First-principles data

At the HSE06 level, monoclinic GaAl3N3P [Pm, No. 6] shows a calculated max. energy gap near E_F of 1.307 eV and a calculated energy gap between occupied and unoccupied states of 1.307 eV.
According to HSE06, neutral Va_Mg in monoclinic MgVSiO5 [Cc, No. 9] (32-atom cell) (remark: doubtful) has a calculated max. energy gap near E_F of 1.153 eV.
In the lab, undoped La3NbO7 (phase not stated) shows a band gap of 3.9 eV (powder). At the LAK level, Sr substituting for La (6-fold site) in La3NbO7 [C2221] (16.7% Sr) shows a calculated max. energy gap near E_F of 3.513 eV and a calculated energy gap between occupied and unoccupied states of 0.000 eV.
At the r²SCANh level, monoclinic Ge5S2Se2Te [Cm, No. 8] shows a calculated max. energy gap near E_F of 0.574 eV and a calculated energy gap between occupied and unoccupied states of 0.574 eV.
At the LDA level, Hg substituting for Ag in AgNO3 [R-3c] (1 in 6) (remark: doubtful: the moment doesn't fit the electron count, so bands are partly filled on this k-mesh) shows a calculated max. energy gap near E_F of 0.956 eV and a calculated energy gap between occupied and unoccupied states of 0.000 eV.
At the HSE06 level, Sb_S in hexagonal cesium iridium sulfide CsIrS2 [P6_3/mmc, No. 194] (1 in 16) (remark: doubtful: the cells may be in different spin or electronic states, so their differences needn't come from the stated change) shows a calculated max. energy gap near E_F of 1.367 eV, a calculated energy gap between occupied and unoccupied states of 0.000 eV, a M_tot per cell of 0.500 μB and a largest atomic spin magnetic moment of 0.121 μB.
At the HSE06 level, a neutral S vacancy in a sheet of Hf2TiS6 (36-atom cell) (remark: doubtful) shows a calculated max. energy gap near E_F of 1.094 eV.
According to HSE06, Sb_P (next to 3 Al and 1 In) in triclinic InAl3P2As2 [P1, No. 1] (1 in 12) has a calculated max. energy gap near E_F of 1.734 eV and a calculated energy gap between occupied and unoccupied states of 1.734 eV.
According to PBEsol, tetragonal silver zinc gallium selenide AgZn2GaSe4 [I-42m, No. 121] has a calculated max. energy gap near E_F of 0.687 eV and a calculated energy gap between occupied and unoccupied states of 0.687 eV.
At the HSE06 level, Ba4BiI5 [Immm] shows a calculated max. energy gap near E_F of 1.887 eV and a calculated energy gap between occupied and unoccupied states of 1.887 eV.
According to HSEsol, triclinic cadmium zinc telluride Cd2Zn5Te7 [P1, No. 1] has a calculated max. energy gap near E_F of 1.794 eV and a calculated energy gap between occupied and unoccupied states of 1.794 eV.
At the LDA level, Cs2SnSb2 [C2/c] shows a calculated max. energy gap near E_F of 0.507 eV and a calculated energy gap between occupied and unoccupied states of 0.507 eV.
According to PBEsol0, a neutral Sn vacancy (3-fold site) in PbCdSn2S4 [Pm] (32-atom cell) (remark: doubtful: the step to a band edge, which was taken from another method's bands, may not hold here) has a calculated max. energy gap near E_F of 1.391 eV and a calculated energy gap between occupied and unoccupied states of 1.391 eV.
As measured, undoped InN (wurtzite, P63mc) has a band gap of 0.7 eV (298 K, approximate). According to HSE06, Pt_In in B1 InN (1 in 16) (remark: doubtful: a missing or small moment may come from starting with too little spin, or none) has a calculated max. energy gap near E_F of 0.689 eV and a calculated energy gap between occupied and unoccupied states of 0.000 eV.
At the GAM level, tetragonal Zr3GeO8 [I-42m, No. 121] shows a calculated max. energy gap near E_F of 4.064 eV and a calculated energy gap between occupied and unoccupied states of 4.064 eV.
At the LDA level, F_O (site 1 of 2) in beta-RbCO2 (1 in 16) shows a calculated max. energy gap near E_F of 2.208 eV and a calculated energy gap between occupied and unoccupied states of 0.429 eV.